Computed values

| crystal | symmetry | functional | remark | ω_max(Γ) [cm^-1] |
|---|---|---|---|---|
| Cd2Hg3S3Se2 | Imm2 | PET-MAD-S 1.6 (machine-learned potential) | without LO-TO splitting | 254 |
| LaTlSSe | R3m | DFT (PBEsol) | without LO-TO splitting | 205 |